{"formula": "Ta5Cr4Mn", "sg": "P4/mmm, tetragonal", "xc": "DFT (r2SCAN)", "states at the Fermi level per eV per atom of its element (Ta 5d)": 0.34, "states at the Fermi level per eV per atom of its element (Cr 3d)": 0.81, "states at the Fermi level per eV per atom of its element (Mn 3d)": 0.39}
{"formula": "VRuRh", "sg": "P3m1, trigonal", "xc": "DFT (r2SCAN)", "states at the Fermi level per eV per atom of its element (V 3d)": 0.74, "states at the Fermi level per eV per atom of its element (Ru 4d)": 0.29, "states at the Fermi level per eV per atom of its element (Rh 4d)": 0.42}
{"formula": "BaRu3O9", "sg": "P21/m, monoclinic", "xc": "DFT (r2SCAN)", "states at the Fermi level per eV per atom of its element (Ba 5d)": 0.032, "states at the Fermi level per eV per atom of its element (Ru 4d)": 0.59, "states at the Fermi level per eV per atom of its element (O 2p)": 0.30}
{"formula": "ordered Rb0.5K0.5FeP", "sg": "P4mm, tetragonal", "xc": "r2SCAN+rVV10", "states at the Fermi level per eV per atom of its element (Fe 3d)": 1.02, "states at the Fermi level per eV per atom of its element (P 3p)": 0.10}
{"formula": "Sr3Mg3Al8", "sg": "Immm, orthorhombic", "xc": "DFT (r2SCAN)", "states at the Fermi level per eV per atom of its element (Sr 4d)": 0.34, "states at the Fermi level per eV per atom of its element (Al 3p)": 0.25}
{"formula": "Sr6In2P", "sg": "P21/c, monoclinic", "xc": "DFT (r2SCAN)", "states at the Fermi level per eV per atom of its element (Sr 4d)": 0.26, "states at the Fermi level per eV per atom of its element (In 5s)": 0.015, "states at the Fermi level per eV per atom of its element (In 5p)": 0.34, "states at the Fermi level per eV per atom of its element (P 3p)": 0.042}
{"formula": "SmAu2Al2", "sg": "P4/nmm, tetragonal", "xc": "DFT (r2SCAN)", "states at the Fermi level per eV per atom of its element (Sm 5d)": 0.91, "states at the Fermi level per eV per atom of its element (Au 5d)": 0.095, "states at the Fermi level per eV per atom of its element (Al 3p)": 0.38}
{"formula": "Sc6Pd5Al", "sg": "Cmmm", "xc": "DFT (r2SCAN)", "states at the Fermi level per eV per atom of its element (Sc 3d)": 0.72, "states at the Fermi level per eV per atom of its element (Pd 4d)": 0.19, "states at the Fermi level per eV per atom of its element (Al 3p)": 0.57}
{"formula": "Sc2CrGaC", "sg": "P4/mmm, tetragonal", "xc": "DFT (r2SCAN)", "states at the Fermi level per eV per atom of its element (Sc 3d)": 0.47, "states at the Fermi level per eV per atom of its element (Cr 3d)": 0.67, "states at the Fermi level per eV per atom of its element (Ga 4s)": 0.028, "states at the Fermi level per eV per atom of its element (Ga 4p)": 0.31, "states at the Fermi level per eV per atom of its element (C 2p)": 0.16}
{"formula": "LaPt4Al", "sg": "Cmmm, orthorhombic", "xc": "DFT (r2SCAN)", "states at the Fermi level per eV per atom of its element (La 5d)": 0.26, "states at the Fermi level per eV per atom of its element (La 4f)": 0.035, "states at the Fermi level per eV per atom of its element (Pt 5d)": 0.20, "states at the Fermi level per eV per atom of its element (Al 3p)": 0.23}
{"formula": "TaNiIrZn", "sg": "F-43m, cubic", "xc": "DFT (r2SCAN)", "states at the Fermi level per eV per atom of its element (Ta 5d)": 0.10, "states at the Fermi level per eV per atom of its element (Ni 3d)": 0.11, "states at the Fermi level per eV per atom of its element (Ir 5d)": 0.041, "states at the Fermi level per eV per atom of its element (Zn 3d)": 0.002}
{"formula": "NaCuSbTe3", "sg": "P21/m, monoclinic", "xc": "r2SCAN+rVV10", "states at the Fermi level per eV per atom of its element (Cu 3d)": 0.27, "states at the Fermi level per eV per atom of its element (Sb 5s)": 0.22, "states at the Fermi level per eV per atom of its element (Sb 5p)": 0.045, "states at the Fermi level per eV per atom of its element (Te 5s)": 0.005, "states at the Fermi level per eV per atom of its element (Te 5p)": 0.58}
{"formula": "Ba2Pt7Al12", "sg": "P-6", "xc": "DFT (r2SCAN)", "states at the Fermi level per eV per atom of its element (Ba 5d)": 0.40, "states at the Fermi level per eV per atom of its element (Pt 5d)": 0.19, "states at the Fermi level per eV per atom of its element (Al 3p)": 0.37}
{"formula": "Ta2NbFe8Al", "sg": "P3m1", "xc": "DFT (r2SCAN)", "states at the Fermi level per eV per atom of its element (Ta 5d)": 0.78, "states at the Fermi level per eV per atom of its element (Nb 4d)": 1.41, "states at the Fermi level per eV per atom of its element (Fe 3d)": 0.52, "states at the Fermi level per eV per atom of its element (Al 3p)": 0.22}
{"formula": "MgAu3In5", "sg": "C2/c, monoclinic", "xc": "DFT (r2SCAN)", "states at the Fermi level per eV per atom of its element (Au 5d)": 0.062, "states at the Fermi level per eV per atom of its element (In 5s)": 0.076, "states at the Fermi level per eV per atom of its element (In 5p)": 0.38}
{"formula": "Ba2NiAs3", "sg": "Fmmm, orthorhombic", "xc": "r2SCAN+rVV10", "states at the Fermi level per eV per atom of its element (Ba 5d)": 0.32, "states at the Fermi level per eV per atom of its element (Ni 3d)": 0.97, "states at the Fermi level per eV per atom of its element (As 4s)": 0.039, "states at the Fermi level per eV per atom of its element (As 4p)": 0.63}
{"formula": "Zr3Co2Si7", "sg": "P2/m, monoclinic", "xc": "DFT (r2SCAN)", "states at the Fermi level per eV per atom of its element (Zr 4d)": 0.58, "states at the Fermi level per eV per atom of its element (Co 3d)": 0.39, "states at the Fermi level per eV per atom of its element (Si 3p)": 0.14}
{"formula": "Y4RuZn", "sg": "C2/c", "xc": "DFT (r2SCAN)", "states at the Fermi level per eV per atom of its element (Y 4d)": 0.89, "states at the Fermi level per eV per atom of its element (Ru 4d)": 0.33, "states at the Fermi level per eV per atom of its element (Zn 3d)": 0.012}
{"formula": "Hf2MoB2", "sg": "Immm", "xc": "DFT (r2SCAN)", "states at the Fermi level per eV per atom of its element (Hf 5d)": 0.52, "states at the Fermi level per eV per atom of its element (Mo 4d)": 0.50, "states at the Fermi level per eV per atom of its element (B 2p)": 0.16}
{"formula": "Th3P4-type La3Se4", "xc": "r2SCAN+rVV10", "states at the Fermi level per eV per atom of its element (La 5d)": 1.44, "states at the Fermi level per eV per atom of its element (La 4f)": 0.46, "states at the Fermi level per eV per atom of its element (Se 4p)": 0.11}
{"formula": "YW2Fe10", "sg": "Immm, orthorhombic", "xc": "DFT (r2SCAN)", "states at the Fermi level per eV per atom of its element (Y 4d)": 0.37, "states at the Fermi level per eV per atom of its element (W 5d)": 0.58, "states at the Fermi level per eV per atom of its element (Fe 3d)": 0.38}
{"formula": "AgPtAsO6", "sg": "P-31c, trigonal", "xc": "DFT (r2SCAN)", "states at the Fermi level per eV per atom of its element (Ag 4d)": 0.67, "states at the Fermi level per eV per atom of its element (Pt 5d)": 0.35, "states at the Fermi level per eV per atom of its element (As 4s)": 0.005, "states at the Fermi level per eV per atom of its element (As 4p)": 0.022, "states at the Fermi level per eV per atom of its element (O 2p)": 0.23}
{"formula": "CaAu2Al5", "sg": "Immm, orthorhombic", "xc": "DFT (r2SCAN)", "states at the Fermi level per eV per atom of its element (Ca 3d)": 0.21, "states at the Fermi level per eV per atom of its element (Au 5d)": 0.073, "states at the Fermi level per eV per atom of its element (Al 3p)": 0.28}
{"formula": "Sr3Al2ZrO9", "sg": "P-3m1, trigonal", "xc": "DFT (r2SCAN)", "states at the Fermi level per eV per atom of its element (Sr 4d)": 0.035, "states at the Fermi level per eV per atom of its element (Al 3p)": 0.006, "states at the Fermi level per eV per atom of its element (Zr 4d)": 0.017, "states at the Fermi level per eV per atom of its element (O 2p)": 0.48}
{"formula": "SrLa2Pt9", "sg": "R-3m", "xc": "DFT (r2SCAN)", "states at the Fermi level per eV per atom of its element (Sr 4d)": 0.24, "states at the Fermi level per eV per atom of its element (La 5d)": 0.32, "states at the Fermi level per eV per atom of its element (La 4f)": 0.048, "states at the Fermi level per eV per atom of its element (Pt 5d)": 0.67}
{"formula": "YCoB", "sg": "P4/nmm, tetragonal", "xc": "r2SCAN+rVV10", "states at the Fermi level per eV per atom of its element (Y 4d)": 0.69, "states at the Fermi level per eV per atom of its element (Co 3d)": 0.36, "states at the Fermi level per eV per atom of its element (B 2p)": 0.15}
{"formula": "Tl3AgMn2Cl9", "sg": "P-3m1, trigonal", "xc": "r2SCAN+U+rVV10", "states at the Fermi level per eV per atom of its element (Tl 6s)": 0.00, "states at the Fermi level per eV per atom of its element (Tl 6p)": 0.001, "states at the Fermi level per eV per atom of its element (Ag 4d)": 0.42, "states at the Fermi level per eV per atom of its element (Mn 3d)": 0.18, "states at the Fermi level per eV per atom of its element (Cl 3p)": 0.12}
{"formula": "Ti8CoAl2", "sg": "Immm, orthorhombic", "xc": "DFT (r2SCAN)", "states at the Fermi level per eV per atom of its element (Ti 3d)": 0.80, "states at the Fermi level per eV per atom of its element (Co 3d)": 0.45, "states at the Fermi level per eV per atom of its element (Al 3p)": 0.19}
{"formula": "Sr2Pd4InBi3", "sg": "P-4m2", "xc": "r2SCAN+rVV10", "states at the Fermi level per eV per atom of its element (Sr 4d)": 0.46, "states at the Fermi level per eV per atom of its element (Pd 4d)": 0.33, "states at the Fermi level per eV per atom of its element (In 5s)": 0.097, "states at the Fermi level per eV per atom of its element (In 5p)": 0.53, "states at the Fermi level per eV per atom of its element (Bi 6s)": 0.052, "states at the Fermi level per eV per atom of its element (Bi 6p)": 0.58}
{"formula": "Ti2Ru3Sn", "sg": "P4/mmm, tetragonal", "xc": "DFT (r2SCAN)", "states at the Fermi level per eV per atom of its element (Ti 3d)": 0.37, "states at the Fermi level per eV per atom of its element (Ru 4d)": 0.15, "states at the Fermi level per eV per atom of its element (Sn 5s)": 0.008, "states at the Fermi level per eV per atom of its element (Sn 5p)": 0.017}
{"formula": "NbPd6In", "sg": "P4/mmm", "xc": "DFT (r2SCAN)", "states at the Fermi level per eV per atom of its element (Nb 4d)": 0.36, "states at the Fermi level per eV per atom of its element (Pd 4d)": 0.067, "states at the Fermi level per eV per atom of its element (In 5s)": 0.018, "states at the Fermi level per eV per atom of its element (In 5p)": 0.32}
{"formula": "TiNiRhPd", "sg": "Pmmm, orthorhombic", "xc": "DFT (r2SCAN)", "states at the Fermi level per eV per atom of its element (Ti 3d)": 0.23, "states at the Fermi level per eV per atom of its element (Ni 3d)": 0.74, "states at the Fermi level per eV per atom of its element (Rh 4d)": 0.48, "states at the Fermi level per eV per atom of its element (Pd 4d)": 0.27}